Calculated properties

Calculations on the reaction Ru(cymene)(tmm)* → Ru(cyclo[C(C(CH3)2)CHCHC(CH3)CHCH])(tmm)* + H* on Ru(0001) precovered with 5.0 H per nm² (1.59 nm² cell, cymene: p-cymene, tmm: trimethylenemethane) with harmonic transition-state theory on optB88-vdW//rev-vdW-DF2 (remark: the same calculation in rev-vdW-DF2 missed its lab check on clean surfaces' barriers; the search may have missed a lower arrangement of the layer; may be too fast, as any rise to the separated fragments isn't counted) yield a log10 k_fwd (s⁻¹) at 200 °C of 11.1, a log10 k_fwd (s⁻¹) at 300 °C of 11.4 and a log10 k_fwd (s⁻¹) at 400 °C of 11.6.